Simulation summary

We ran r2SCAN on a (100) slab of ScTiTaOs4Al (space group P4/mmm) and found that its E_surf is 2.82 J m⁻².

We ran r2SCAN on a (130) slab of Ti2ZnN (space group Cmcm) and found that its E_surf is 2.04 J m⁻².

We ran r2SCAN on the (101) surface of CsAg7Bi8F32 (space group P4/mmm) and found that its E_surf is 0.27 J m⁻².

When a (13-40) slab of CuSiO3 (space group P6_3/m) is calculated with r²SCAN+U+rVV10 (remark: perhaps lowered by a distortion), the E_surf is 0.20 J m⁻².

We ran r2SCAN on a (10-1) slab of Ag2Se (space group P2_1/c) and found that its E_surf is 0.31 J m⁻².

We ran r2SCAN on a (001) slab of TiTa2O7 (space group P-1) and found that its E_surf is 0.70 J m⁻².

When the (121) surface of Ba12Zn12ZrSnS28 (space group I4/m) is calculated with r2SCAN, the E_surf is 0.55 J m⁻².

When a (310) slab of Co2Rh (space group Cmcm) is calculated with r2SCAN, the E_surf is 2.20 J m⁻².

We ran r2SCAN on a (11-20) slab of CoNi3Si6P2 (space group R-3m) (spin-paired calculation) and found that its E_surf is 1.08 J m⁻².

When the (210) surface of Be2TeSe (space group Pna21) is calculated with r²SCAN+rVV10, the E_surf is 0.57 J m⁻².

We ran r2SCAN on the (100) surface of Zr2NbGe2 (space group P4/mbm) and found that its E_surf is 2.13 J m⁻².

We ran r2SCAN on a (32-2) slab of Zn2Ga2S5 (space group P1) and found that its E_surf is 0.61 J m⁻².

When a (100) slab of SrTa2O6 (space group Fm-3m) is calculated with r2SCAN (remark: may be polar), the E_surf is 1.74 J m⁻².

We ran r²SCAN+rVV10 on a (211) slab of La3AlC (space group Pm-3m) and found that its E_surf is 1.00 J m⁻².

We ran r2SCAN on a (0001) slab of RbZr2Ir3Pt2Al2As2 (space group P-3m1) and found that its E_surf is 0.46 J m⁻².

When the (12-32) surface of Nb7C6 (space group R-3) is calculated with PBEsol, the E_surf is 2.03 J m⁻².